According to DFT (r2SCAN), Sc3Zr8 intermetallic in C2/m, no. 12 has a Sc 3d contribution to N(E_F) in states per eV per Sc atom of 1.10 and a Zr 4d contribution to N(E_F) in states per eV per Zr atom of 1.34. According to hybrid DFT (HSE06), lithium niobium vanadium sulfide (Li2NbVS4) in P-6m2, no. 187 has a theoretical VBM–CBM gap of 0.5 eV. At the DFT (r2SCAN) level, Ti4Ni15Ga intermetallic in P4/mmm, no. 123 shows a volume of 11 Å³/atom. At the DFT (r2SCAN) level, La5AuGe2 in I4/mcm shows a 5d orbital population per La atom (occupied states) of 2.2, a centroid of the occupied La 5d PDOS (E_F = 0) of -1.74 eV, a 4f orbital population per La atom (occupied states) of 0.2, a centroid of the occupied La 4f PDOS (E_F = 0) of -1.32 eV, a 5d orbital population per Au atom (occupied states) of 9.5 and a centroid of the occupied Au 5d PDOS (E_F = 0) of -4.79 eV. At the DFT (r2SCAN) level, CaCuAg intermetallic in P21/c, no. 14 shows a spectral width of the hyperbolic regime of 0.00 eV and an average interband dielectric loss factor ε″ over the 800–2500 nm band of 37. At the DFT (r2SCAN) level, V2W3Cr4 intermetallic in P-3m1, no. 164 shows a Bader volume averaged over V sites of 10.3 Å^3, a Bader volume averaged over W sites of 17.8 Å^3 and a Bader volume averaged over Cr sites of 11.8 Å^3. According to hybrid DFT (HSE06), strontium thorium neptunium nitride (Sr3Th3NpN8) in R-3m, no. 166 has a theoretical VBM–CBM gap of 2.4 eV. According to hybrid DFT (HSE06), sodium lead uranium telluride (Na2Pb3UTe6) in C2/m, no. 12 has a theoretical min. direct gap of 1.52 eV.